Computed values

[DFT-r2SCAN] Ba2TiSnO6 (P4/mmm), uniaxial [001] strain of +1.5%: E(ε) − E(0) = 2.075 meV per atom, tension-positive uniaxial stress = 3.546 GPa
[DFT-r2SCAN] ZnInGaSnN4 (Aem2), Cm order with 100% unlike pairs: electron effective mass = 0.07 mₑ
[DFT (LDA)] FeCo2Rh (I-4m2), on the lattice of FeIr2Rh: m_L (most magnetic element) = 0.079 μ_B
[MS0] HgTl4P4Te (R3m): theoretical bandgap energy = 0.00 eV
[DFT-PBEsol] LuAu3As2 (C2/m), constrained to the LaAu3As2 lattice: theoretical bandgap energy = 0.00 eV
[DFT-r2SCAN] V5Se4 (I4/m), under 8 GPa: relative volume change = -5.867 %
[DFT-HSE06] ordered Cd0.8Hg0.2Se0.4Te0.6 (R3m), uniaxial [11-20] strain of +3.6%: cell volume per atom = 33.1 Å^3/atom
[DFT-PBEsol] Co2PdFe4 (I4mm), -1.6% equibiaxial strain in (110): net magnetic moment μ = 1.99 Bohr magnetons per atom
[WC] Rh7Sn3 (C2/m), uniaxial [010] strain of +3%: electronic density of states near the Fermi level (within about 0.2 eV) = 0.774 states/eV per atom
[MS-PBEl] Sc5CoGa4 (P4/mmm), -1% equibiaxial strain in (001): net magnetic moment μ = 0.07 Bohr magnetons per atom
[DFT-PBEsol] Y4CuAuZn2 (Pmm2), constrained to the Y4CdAuZn2 lattice: electronic density of states near the Fermi level (within about 0.2 eV) = 0.781 states/eV per atom
[DFT-r2SCAN] Cu2SO3 (P21/c), -1.6% equibiaxial strain in (010): median energy of optical transitions = 6.160 eV, E(ε) − E(0) = 2.720 meV per atom, mean in-plane normal stress in the tension-positive convention = -2.053 GPa
[PET-OMat-S (machine-learned potential)] Ta3Rh (Cmcm): E_f = -0.22 eV per atom
[MS-B86bl] GeBi2Se2Te2 (R-3m), under 4 GPa: cell volume per atom = 25.9 Å^3/atom
[rev-vdW-DF2] CuSnZn2O4 (Imm2), under 2 GPa: cell volume per atom = 14.4 Å^3/atom
[rigid-ion Morse (force field)] CaGe4O9 (C2): lowest zone-centre optic mode frequency (negative when imaginary) = 79.63 cm⁻¹